* NiSi2 (Fm-3m, #225), vanadium at the nickel position, chemical-potential range limited by precipitation of the pure elements or by vacancies forming spontaneously, without other compounds as competing phases: RPBE on r2SCAN geometries (remark: not checked against measurements) solution energy (Ni-rich, V from bulk V) 1.28 eV, solution energy (Si-rich, V from bulk V) 0.34 eV
* RuTi (Pm-3m), interstitial O, most stable site, O next to 2 Ru and 4 Ti, O taken from O2 gas: PBEsol on rescaled r2SCAN geometries (remark: not checked against measurements) solution energy (without zero-point energy) -1.52 eV, solution energy (with zero-point energy from r2SCAN) -1.49 eV
* an extra Ag atom in organosilicate glass (SiCOH) with two methyl groups to three Si, charge +1, Fermi level at mid-gap, mean over cells' lowest sites: HSE06 on r2SCAN geometries (remark: not checked against measurements; the glass is a bond-switching model) solution energy (against a free Ag atom) -0.64 eV
* PtAl2 (Fm-3m), S trapped at a vacancy of Al, S next to 4 Pt and 6 Al, including the vacancy's formation, S taken from H2S with release of H2, removed Al referred to the pure element: r2SCAN+rVV10 on rescaled r2SCAN geometries (remark: not checked against measurements) solution energy (without zero-point energy) 1.57 eV, solution energy (with zero-point energy from r2SCAN) 1.47 eV
* NbSi2 (P6222, #180), cadmium at the silicon position (CdSi): PBEsol on r2SCAN geometries (remark: not checked against measurements) solution energy (against bulk Cd and bulk Si) 2.26 eV
* Mo2N (I41/amd), interstitial Na: r2SCAN (remark: not checked against measurements; the host's order may not be its lowest; the perfect host can distort, which makes this less sure; the ideal crystal is unstable in this method) solution energy (against bulk Na) 6.27 eV
* Re (P63/mmc, #194), iridium at a substitutional site (IrRe): RPBE on r2SCAN geometries (remark: not checked against measurements) solution energy (against bulk Ir) -0.79 eV
* RhAl (Pm-3m), P trapped at a vacancy of Rh, P next to 8 Al and 6 Rh, including the vacancy's formation, P taken from PH3 with release of H2, removed Rh referred to the pure element: r2SCAN+rVV10 on rescaled r2SCAN geometries (remark: not checked against measurements) solution energy (without zero-point energy) 3.65 eV, solution energy (with zero-point energy from r2SCAN) 3.44 eV
* Ti (P63/mmc), interstitial He, most stable site, He taken from He gas: r2SCAN+rVV10 on rescaled r2SCAN geometries (remark: not checked against measurements) solution energy (without zero-point energy) 2.84 eV, solution energy (with zero-point energy from r2SCAN) 2.95 eV
* IrSi (Pnma, #62), zirconium at the silicon position (ZrSi), chemical-potential range limited by precipitation of the pure elements or by vacancies forming spontaneously, without other compounds as competing phases: RPBE on r2SCAN geometries (remark: not checked against measurements) solution energy (Ir-rich, Zr from bulk Zr) -0.55 eV, solution energy (Si-rich, Zr from bulk Zr) 0.78 eV
* CoSi2 (Fm-3m, #225), cadmium at the silicon position (CdSi), chemical-potential range limited by precipitation of the pure elements or by vacancies forming spontaneously, without other compounds as competing phases: optB86b-vdW on r2SCAN geometries (remark: not checked against measurements) solution energy (Co-rich, Cd from bulk Cd) 1.75 eV, solution energy (Si-rich, Cd from bulk Cd) 2.42 eV
* a-Al2SiO5, one Ne atom, most stable site in a single supercell, center 2.59 Å from the nearest unperturbed host atom, shortest guest–host distance d(Ne–O) = 2.64 Å: PBE0-D3(BJ) on r2SCAN+rVV10 geometries (remark: not checked against measurements; a learned potential made the glass) solution energy (from the free gas, negative if bound) 0.07 eV
* Ta4N3 (I4/mmm), Zn on N's site, vacancy-ordered rock-salt structure, the lowest of the inequivalent sites: r2SCAN (remark: not checked against measurements; the ideal crystal is unstable in this method) solution energy (against bulk Zn and N2) 6.39 eV
* interstitial Rh in PSG, P/Si = 0.125, q = +3 e, Fermi level in mid-gap, arithmetic mean over the global-minimum sites of the cells: HSE06 on r2SCAN geometries (remark: not checked against measurements; the glass is a bond-switching model) solution energy (against a free Rh atom) 3.83 eV
* NZr (Fm-3m, #225), hafnium at the zirconium position (HfZr), chemical-potential range limited by precipitation of the pure elements or by vacancies forming spontaneously, without other compounds as competing phases: RPBE on r2SCAN geometries (remark: not checked against measurements) solution energy (Zr-rich, Hf from bulk Hf) -0.33 eV, solution energy (N-rich, Hf from bulk Hf) -2.30 eV
* a-As2Se3, one NO molecule, most stable site in a single supercell, center 2.9 Å from the nearest unperturbed host atom, shortest guest–host distance d(N–Se) = 2.86 Å: rev-vdW-DF2 on r2SCAN+rVV10 geometries (remark: not checked against measurements; a learned potential made the glass; the search can miss sites where the gas takes an electron or reacts) solution energy (from the free gas, negative if bound) -0.35 eV
* Rh (Fm-3m, #225), bismuth at a substitutional site (BiRh): optB86b-vdW on r2SCAN geometries (remark: not checked against measurements) solution energy (against bulk Bi) 0.93 eV
* V2AlC (P63/mmc), Ti on Al's site: PBEsol on r2SCAN geometries (remark: not checked against measurements) solution energy (against bulk Ti and bulk Al) 0.59 eV
* AlCTi2 (P63/mmc, #194), antimony at the carbon position (SbC): optB86b-vdW on r2SCAN geometries (remark: not checked against measurements) solution energy (against bulk Sb and diamond) 6.36 eV
* ZrSi2 (Cmcm), interstitial Be: PBEsol on r2SCAN geometries (remark: not checked against measurements) solution energy (against bulk Be) 0.91 eV
* added Sc atom in a-La2O3, q = +3 e, Fermi level in mid-gap, arithmetic mean over the global-minimum sites of the cells: HSE06 on r2SCAN geometries (remark: not checked against measurements; a learned potential made the glass; the glass settled further in some cells; this method may prefer other sites) solution energy (against a free Sc atom) -10.61 eV
* Si2Ti (Cmcm, #63), vanadium at the silicon position, most stable of the symmetry-inequivalent sites: PBEsol on r2SCAN geometries (remark: not checked against measurements) solution energy (against bulk V and bulk Si) 0.84 eV
* Mo3Al (Pm-3n), Co on Mo's site, rich limits set by the pure elements or spontaneous vacancies, ignoring other compounds: optB86b-vdW on r2SCAN geometries (remark: not checked against measurements) solution energy (Mo-rich, Co from bulk Co) 1.01 eV, solution energy (Al-rich, Co from bulk Co) 0.71 eV
* AlN2Ti (I41/amd, #141), gallium at the titanium position (GaTi), ordered phase of the alloy: optB86b-vdW on r2SCAN geometries (remark: not checked against measurements) solution energy (against bulk Ga and bulk Ti) 3.72 eV